Computed values

Formula	Symmetry	Method	Result
Pt24OsCo7	#221	DFT (r2SCAN)	ρ_calc 18.82 g/cm3; signed distance to the hull of all other phases (positive above) 14 meV atom⁻¹; cohesive energy 5.65 eV/atom; total DOS at the Fermi energy 0.74 per eV per atom
Ba26HfCO26	Fm-3m	r²SCAN0	ρ_calc 6.20 g/cm3; signed distance to the hull of all other phases (positive above) 60 meV atom⁻¹
RuY2Si	#38	DFT (r2SCAN)	ρ_calc 5.81 g/cm3; signed distance to the hull of all other phases (positive above) 53 meV atom⁻¹; cohesive energy 5.46 eV/atom; total DOS at the Fermi energy 0.54 per eV per atom
PdCa16Cs15I16Br32	#8	r²SCAN0	ρ_calc 3.88 g/cm3; signed distance to the hull of all other phases (positive above) 21 meV atom⁻¹
Au2Ag6Pt19Ni8Mg	#164	DFT (r2SCAN)	ρ_calc 16.25 g/cm3; signed distance to the hull of all other phases (positive above) 26 meV atom⁻¹; cohesive energy 4.89 eV/atom; total DOS at the Fermi energy 0.58 per eV per atom
PtRa2	#160	r²SCAN+rVV10	ρ_calc 7.62 g/cm3; signed distance to the hull of all other phases (positive above) 159 meV atom⁻¹; cohesive energy 3.59 eV/atom; total DOS at the Fermi energy 0.58 per eV per atom
Zr2Hf2Si7P	#2	DFT (r2SCAN)	ρ_calc 6.35 g/cm3; cohesive energy 5.65 eV/atom; total DOS at the Fermi energy 0.186 per eV per atom
SnZn4PbO4	#1	r²SCAN+rVV10	ρ_calc 7.07 g/cm3; signed distance to the hull of all other phases (positive above) 100 meV atom⁻¹; cohesive energy 3.70 eV/atom; total DOS at the Fermi energy 0.12 per eV per atom
orthorhombic SnZnN2	#33	r²SCAN+rVV10	ρ_calc 6.58 g/cm3; signed distance to the hull of all other phases (positive above) -104 meV atom⁻¹; cohesive energy 3.81 eV/atom
AcSi2	#191	DFT (PBEsol)	ρ_calc 6.86 g/cm3; signed distance to the hull of all other phases (positive above) 26 meV atom⁻¹; total DOS at the Fermi energy 0.73 per eV per atom
Rh6KB3	#189	DFT (r2SCAN)	ρ_calc 6.76 g/cm3; signed distance to the hull of all other phases (positive above) 261 meV atom⁻¹; cohesive energy 5.21 eV/atom; total DOS at the Fermi energy 0.42 per eV per atom
Pt3Nb	#59	DFT (r2SCAN)	ρ_calc 18.00 g/cm3; signed distance to the hull of all other phases (positive above) -77 meV atom⁻¹; cohesive energy 6.59 eV/atom; total DOS at the Fermi energy 0.56 per eV per atom
GaNdCl4	#141	r²SCAN+rVV10	ρ_calc 3.71 g/cm3; signed distance to the hull of all other phases (positive above) 135 meV atom⁻¹
Hf16Li8N21	#12	DFT (r2SCAN)	ρ_calc 10.88 g/cm3; signed distance to the hull of all other phases (positive above) 18 meV atom⁻¹; cohesive energy 6.47 eV/atom; total DOS at the Fermi energy 0.17 per eV per atom
WCu2O4	#15	DFT (r2SCAN)	ρ_calc 7.27 g/cm3; signed distance to the hull of all other phases (positive above) 62 meV atom⁻¹; cohesive energy 5.35 eV/atom
La5BaTe6	#129	r²SCAN+rVV10	ρ_calc 6.31 g/cm3; signed distance to the hull of all other phases (positive above) 29 meV atom⁻¹; cohesive energy 5.06 eV/atom; total DOS at the Fermi energy 0.59 per eV per atom
Zr2Tb4N5	#164	DFT (r2SCAN)	ρ_calc 8.78 g/cm3; signed distance to the hull of all other phases (positive above) 39 meV atom⁻¹; total DOS at the Fermi energy 0.21 per eV per atom
ordered In0.125Al0.875Sb	#5	r²SCAN+rVV10	ρ_calc 4.45 g/cm3; signed distance to the hull of all other phases (positive above) 1 meV atom⁻¹; cohesive energy 3.43 eV/atom
Pt4B	#164	DFT (r2SCAN)	ρ_calc 19.09 g/cm3; signed distance to the hull of all other phases (positive above) 82 meV atom⁻¹; cohesive energy 5.89 eV/atom; total DOS at the Fermi energy 0.86 per eV per atom
ZnCu4	#139	optB86b-vdW	ρ_calc 8.79 g/cm3; signed distance to the hull of all other phases (positive above) 25 meV atom⁻¹; total DOS at the Fermi energy 0.29 per eV per atom
TiCr4Al3O12	#146	DFT (r2SCAN)	ρ_calc 4.70 g/cm3; cohesive energy 5.99 eV/atom
YCoC	P42/mmc	DFT (r2SCAN)	ρ_calc 5.80 g/cm3; signed distance to the hull of all other phases (positive above) -42 meV atom⁻¹; cohesive energy 5.86 eV/atom; total DOS at the Fermi energy 0.33 per eV per atom
Sr2Si3O8	#14	DFT (r2SCAN)	ρ_calc 3.49 g/cm3; signed distance to the hull of all other phases (positive above) 20 meV atom⁻¹; cohesive energy 6.29 eV/atom
Sc3Ho2Se6	#12	DFT (r2SCAN)	ρ_calc 6.11 g/cm3; signed distance to the hull of all other phases (positive above) 0 meV atom⁻¹; total DOS at the Fermi energy 0.45 per eV per atom